DFT results

We ran DFT (PBEsol) on ordered Si$_{0.5}$Ge$_{0.5}$ in R$\bar{3}$m ((0001) biaxial strain, ε = -0.5%) and found that its strain normal to the (0001) plane is 0.214 %.

When InScMn$_{2}$O$_{6}$ in P$\bar{3}$m1 ((0001) biaxial strain, ε = -3.6%) is calculated with DFT (PBEsol), the strain normal to the (0001) plane is 3.433 %.

When NaGdSSe in R3m ((0001) biaxial strain, ε = -1.5%) is calculated with DFT (PBEsol), the strain normal to the (0001) plane is 1.220 %.

We ran DFT (PBE) on Au$_{3}$AgSn$_{4}$ in R3 ((0001) biaxial strain, ε = +0.5%) and found that its strain normal to the (0001) plane is -0.793 %.

When ordered Hg$_{0.5}$Zn$_{0.5}$S in P3m1 ((0001) biaxial strain, ε = -3.6%) is calculated with DFT (PBEsol), the strain normal to the (0001) plane is 2.746 %.

We ran DFT (PBEsol) on ordered Ge$_{0.25}$Si$_{0.75}$C in P3m1 ((0001) biaxial strain, ε = -1%) and found that its strain normal to the (0001) plane is 0.228 %.

We ran r2SCAN meta-GGA on Zn$_{3}$TlPAs$_{2}$ in P$\bar{6}$m2 ((0001) biaxial strain, ε = -1%) and found that its strain normal to the (0001) plane is 0.542 %.

When CoCu in P3m1 ((0001) biaxial strain, ε = +1.5%) is calculated with DFT (PBE), the strain normal to the (0001) plane is -0.904 %.

We ran DFT (PBE) on Bi$_{2}$FeAlO$_{6}$ in R$\bar{3}$ ((0001) biaxial strain, ε = -2%) and found that its strain normal to the (0001) plane is 1.012 %.

We ran DFT (PBE) on Sr$_{2}$NCl in R$\bar{3}$m ((0001) biaxial strain, ε = -4.5%) and found that its strain normal to the (0001) plane is 2.604 %.

We ran r2SCAN meta-GGA on Ti3Nb3Al2C4 in P-3m1 (-1% biaxial strain in the (0001) plane) and found that its strain normal to the (0001) plane is 0.599 %.

When ordered Ga$_{0.25}$Al$_{0.75}$N in P3m1 ((0001) biaxial strain, ε = -0.5%) is calculated with DFT (PBEsol), the strain normal to the (0001) plane is 0.274 %.

We ran DFT (PBE) on Ti$_{4}$VCN$_{4}$ in R3m ((0001) biaxial strain, ε = -0.75%) and found that its strain normal to the (0001) plane is 0.504 %.

We ran DFT (PBE) on Fe2CoMn in R3m (-1% biaxial strain in the (0001) plane) (remark: doubtful) and found that its strain normal to the (0001) plane is 0.238 %.

When Hf$_{3}$Mo$_{2}$WC$_{3}$N$_{3}$ in P31m ((0001) biaxial strain, ε = -2%) is calculated with DFT (PBEsol), the strain normal to the (0001) plane is 0.654 %.

We ran DFT-LDA on beta-Nb$_{2}$N in P$\bar{3}$1m ((0001) biaxial strain, ε = -1.2%) and found that its strain normal to the (0001) plane is 1.100 %.

When In$_{3}$GaTe$_{2}$Se$_{2}$ in P3m1 ((0001) biaxial strain, ε = -1.6%) is calculated with PBE+D3(BJ), the strain normal to the (0001) plane is 1.252 %.

When AlBN$_{2}$ in P3m1 ((0001) biaxial strain, ε = -1.5%) is calculated with DFT (PBEsol), the strain normal to the (0001) plane is 0.526 %.

We ran DFT (PBE) on Ga5PAs4 in R3m (+2% biaxial strain in the (0001) plane) and found that its strain normal to the (0001) plane is -0.813 %.

We ran DFT (PBEsol) on α-Ga$_{2}$O$_{3}$ in R$\bar{3}$c ((0001) biaxial strain, ε = +0.8%) and found that its strain normal to the (0001) plane is -0.611 %.

We ran DFT (PBEsol) on HfMoFe$_{2}$Sb$_{2}$ in R3m ((0001) biaxial strain, ε = +1%) and found that its strain normal to the (0001) plane is -0.904 %.

When Si$_{2}$CGe in P3m1 ((0001) biaxial strain, ε = +3%) is calculated with DFT (PBEsol), the strain normal to the (0001) plane is -1.024 %.

We ran DFT (PBEsol) on Ti$_{2}$W$_{3}$CN$_{4}$ in P3m1 ((0001) biaxial strain, ε = -0.5%) and found that its strain normal to the (0001) plane is 0.200 %.

When Cd$_{2}$Hg$_{2}$SeTe$_{3}$ in R3m ((0001) biaxial strain, ε = +1.5%) is calculated with r2SCAN meta-GGA, the strain normal to the (0001) plane is -1.263 %.